[r2SCAN] 4H-SiC, doped with 10^19.5 cm⁻³ Al, grown at 1600 °C with anion share 0.7: log10 of the holes per cm³ = 18.75, log10 of the compensating charge per cm³ = 14, supersaturation = -0.367 eV